1. bare TiN(100), reaction Mo(cht)(CO)3 → C10H7MoO3* + H* (by C-H scission, on the surface's metal atoms; Mo(cht)(CO)3 = tricarbonyl(cycloheptatriene)molybdenum) at a full inhibitor layer of ethanol (bound by EtOH → C2H5O* + ½ H2; 6.7 per nm²), 1.78 nm² cell, gas at 10 Pa: transition-state theory on r2SCAN+rVV10 (remark: not checked against measurements; from a constrained structure, not a true saddle; its electronic state is in doubt; other bonds change too; with estimated vibrations) log10 of the prefactor of the reaction from the adsorbed state in s⁻¹ (250 °C) 10.8, log10 of the rate constant of the reaction from the adsorbed state in s⁻¹ (250 °C) -16.2
2. bare copper(111), reaction Ru(tmm)(CO)3 → Ru(CO)3* + tmm* (Ru(tmm)(CO)3 = tricarbonyl(trimethylenemethane)ruthenium) at a full inhibitor layer of p-toluidine (bound by toluidine → C7H8N* + ½ H2; 4.0 per nm²), less one molecule per cell,, 1.48 nm² surface unit cell, gas-phase pressure of 10 Pa: transition-state theory on r2SCAN+rVV10 (remark: not checked against measurements; from a constrained structure, not a true saddle; the inhibitors move aside, over an unknown barrier; the top may be a constrained point on the way into the layer; with estimated vibrations) log10 of the prefactor of the reaction from the adsorbed state in s⁻¹ (250 °C) 13.3, log10 of the rate constant of the reaction from the adsorbed state in s⁻¹ (250 °C) 7.3
3. bare amorphous HfO2 surface, reaction [C6H6N]* + Ru(tmm)(CO)3 → [C6H6N]Ru(tmm)(CO)2* + CO (Ru(tmm)(CO)3 = tricarbonyl(trimethylenemethane)ruthenium) at a full inhibitor layer of aniline (bound by aniline → C6H6N* + H*; 1.7 per nm²), less one molecule per cell,, 1.19 nm² surface unit cell, gas-phase pressure of 10 Pa: transition-state theory on r2SCAN+rVV10 (remark: not checked against measurements; an unconfirmed saddle; one patch of a glass that a learned potential made; the reference layer relaxed to a lower form; with estimated vibrations) log10 of the prefactor of the reaction from the adsorbed state in s⁻¹ (250 °C) 13.4, log10 of the rate constant of the reaction from the adsorbed state in s⁻¹ (250 °C) -2.8
4. amorphous SiO2 with 4.1 OH per nm², reaction O-[C3H9Si]* + Si(OH)(OtBu)3 → O-Si(OtBu)3* + [C3H9Si]OH (Si(OH)(OtBu)3 = tris(tert-butoxy)(hydroxy)silane) at a full inhibitor layer of (dimethylamino)trimethylsilane (bound by SiMe3(NMe2) + H* → SiC3H9* + C2H7N; 2.8 per nm²), 1.45 nm² cell, gas at 10 Pa: transition-state theory on r2SCAN+rVV10 (remark: not checked against measurements; from a constrained structure, not a true saddle; one patch of a glass that a learned potential made; the slab has a lower form; with estimated vibrations) log10 of the prefactor of the reaction from the adsorbed state in s⁻¹ (250 °C) 12.5, log10 of the rate constant of the reaction from the adsorbed state in s⁻¹ (250 °C) -22.0
5. bare W(110), reaction [C8H17S]* + HfCl4 → Cl* + [C8H17S]HfCl3 at a full inhibitor layer of 1-octanethiol (bound by OctSH → C8H17S* + ½ H2; 6.1 per nm²), 1.48 nm² cell, gas at 10 Pa: transition-state theory on r2SCAN+rVV10 (remark: not checked against measurements; from a constrained structure, not a true saddle; the top may be a constrained point on the way into the layer; with estimated vibrations) log10 of the prefactor of the reaction from the adsorbed state in s⁻¹ (250 °C) 11.6, log10 of the rate constant of the reaction from the adsorbed state in s⁻¹ (250 °C) -37.2
6. bare ruthenium(0001), reaction [C6H5N]H* + NiCp2 → [C6H5N]Ni(C5H5)* + CpH (NiCp2 = bis(cyclopentadienyl)nickel) at a full inhibitor layer of aniline (bound by aniline → C6H6N* + ½ H2; 1.9 per nm²), less one molecule per cell,, 1.57 nm² surface unit cell, gas-phase pressure of 10 Pa: transition-state theory on r2SCAN+rVV10 (remark: not checked against measurements; a higher saddle may lie on the way; a spectator ligand has slipped on or left its metal; with estimated vibrations) log10 of the prefactor of the reaction from the adsorbed state in s⁻¹ (250 °C) 13.1, log10 of the rate constant of the reaction from the adsorbed state in s⁻¹ (250 °C) -11.4
7. bare molybdenum(110), reaction [C4H9S]* + MoO2Cl2 → Cl* + [C4H9S]MoO2Cl at a full inhibitor layer of butanethiol (bound by BuSH → C4H9S* + ½ H2; 5.9 per nm²), 1.54 nm² surface unit cell, gas-phase pressure of 10 Pa: transition-state theory on r2SCAN+rVV10 (remark: not checked against measurements; from a constrained structure, not a true saddle; the adsorbed precursor is ionized, so this holds only at about one per cell; the top may be a constrained point on the way into the layer; with estimated vibrations) log10 of the prefactor of the reaction from the adsorbed state in s⁻¹ (400 °C) 12.2
8. Si0.5Ge0.5(100)-(2×1), with one H on each dimer atom, reaction Si-H* + SiH3Cl → Si-SiH3* + HCl, 1.22 nm² cell, gas at 10 Pa: transition-state theory on r2SCAN+rVV10 (remark: this method missed its lab check on sticking probabilities; one random arrangement of the alloy; with estimated vibrations) log10 of the prefactor of the reaction from the adsorbed state in s⁻¹ (250 °C) 12.8, log10 of the rate constant of the reaction from the adsorbed state in s⁻¹ (250 °C) -4.3
9. wurtzite CoO(0001) with 5.7 bridging OH per nm² (a model of cobalt's native oxide), reaction O-H* + Mo(PhEt)2 → O-Mo(PhEt)(PhEt·H)* (Mo(PhEt)2 = bis(ethylbenzene)molybdenum), 1.40 nm² cell, gas at 10 Pa: transition-state theory on r2SCAN+rVV10 (remark: this method missed its lab check on sticking probabilities; a lower path may exist; with estimated vibrations) log10 of the prefactor of the reaction from the adsorbed state in s⁻¹ (250 °C) 13.2, log10 of the rate constant of the reaction from the adsorbed state in s⁻¹ (250 °C) -2.4
10. Cu2O(100) with 5.6 bridging OH per nm² (a model of copper's native oxide), carrying the product of Mo(cht)(CO)3 → Mo(cht)(CO)2* + CO, reaction Mo(cht)(CO)2* + H2 → MoH(CO)2(cht·H)*, 1.43 nm² surface unit cell, gas-phase pressure of 10 Pa: transition-state theory on r2SCAN+rVV10 (remark: not checked against measurements; the reference surface relaxed to a lower form; with estimated vibrations) log10 of the prefactor of the reaction from the adsorbed state in s⁻¹ (250 °C) 11.6, log10 of the rate constant of the reaction from the adsorbed state in s⁻¹ (250 °C) 0.6
11. amorphous Al2O3 with 7.2 OH per nm², reaction O-[C10H23Si]* + MoO2Cl2 → O-MoOCl2(O[C10H23Si])* at a full inhibitor layer of (dimethylamino)dimethyl(octyl)silane (bound by SiMe2(nOct)(NMe2) + H* → SiC10H23* + C2H7N; 2.7 per nm²), 1.11 nm² cell, gas at 10 Pa: transition-state theory on r2SCAN+rVV10 (remark: not checked against measurements; an unconfirmed saddle; one patch of a glass that a learned potential made; the slab has a lower form; with estimated vibrations) log10 of the prefactor of the reaction from the adsorbed state in s⁻¹ (400 °C) 10.8, log10 of the rate constant of the reaction from the adsorbed state in s⁻¹ (400 °C) 1.2